According to ωB97M-V/SMD//B3LYP-D4 with 12 explicit outer waters, [Pt(C₂H₃O₂)₂(H₂O)₂] in water (square planar, singlet, ligand bound by 2 carboxyl O; ligand, in any protonation state: acetate) has a total intrinsic atomic orbital (IAO) charge on the outer waters of 0.04 e.

According to ωB97M-V/SMD//B3LYP-D4 with 12 explicit outer waters, [Au(HSO₄)(H₂O)] in water (linear, singlet, ligand bound by 1 sulfuryl O, protonated at sulfuryl O; ligand, in any protonation state: sulfate) (remark: a species often fell apart among outer waters) has a total intrinsic atomic orbital (IAO) charge on the outer waters of 0.24 e.

According to ωB97M-V/SMD//B3LYP-D4 with 12 explicit outer waters, [NiCl₄(H₂O)₂]⁻(aq) (octahedral, doublet) has a total intrinsic atomic orbital (IAO) charge on the outer waters of -0.09 e.

According to ωB97M-V/SMD//B3LYP-D4 with 12 explicit outer waters, aqueous [Pb(CH2N5)2(H2O)3] (roughly square pyramidal, singlet, ligand bound by 2 ring N; ligand, in any protonation state: 5-aminotetrazolate) has a total intrinsic atomic orbital (IAO) charge on the outer waters of -0.15 e.

According to ωB97M-V/SMD//B3LYP-D4 with 12 explicit outer waters, the aqueous species WO₃(C₂H₃NO₂)(H₂O)²⁻ (octahedral, singlet, ligand bound by 1 O on N and 1 carbonyl O; ligand, in any protonation state: acetohydroxamate) has a total intrinsic atomic orbital (IAO) charge on the outer waters of -0.55 e.

According to ωB97M-V/SMD//B3LYP-D4 with 12 explicit outer waters, [Mo(HPO₄)(H₂O)₅]⁺ dissolved in water (octahedral, quartet, ligand bound by 1 phosphoryl O, protonated at phosphoryl O; ligand, in any protonation state: phosphate) has a total intrinsic atomic orbital (IAO) charge on the outer waters of 0.45 e.

According to ωB97M-V/SMD//B3LYP-D4 with 12 explicit outer waters, aqueous [Cd(H2PO4)2(H2O)4] (octahedral, singlet, ligand bound by 2 phosphoryl O, protonated at phosphoryl O ×4; ligand, in any protonation state: phosphate) has a total intrinsic atomic orbital (IAO) charge on the outer waters of 0.15 e.

At the ωB97M-V/SMD//B3LYP-D4 with 12 explicit outer waters level, [Cd(C₂HO₄)(H₂O)₅]⁺ dissolved in water (octahedral, singlet, ligand bound by 1 carboxyl O, protonated at carboxyl O; ligand, in any protonation state: oxalate) shows a total intrinsic atomic orbital (IAO) charge on the outer waters of 0.36 e.